Calculated properties

crystal; symmetry; system; method; remark; density of electronic states g(E) within roughly 0.2 eV on either side of the Fermi level [states/eV per atom]
SrPtIn; -; (001) film, about 14 Å thick (on the ordered crystal's own axes), with Cu for the outermost Pt; HISS; -; 0.447
Ta2WCu; P4/mmm; (110) surface, 11.5 Å film; HSE06; doubtful; 0.588
TaNb2Mo3; Amm2; (110) surface, 7.8 Å film; HSE06; -; 0.656
Pt5Zn4Ga; P4/mmm; (101) surface, 11.2 Å film; PBEsol; -; 0.316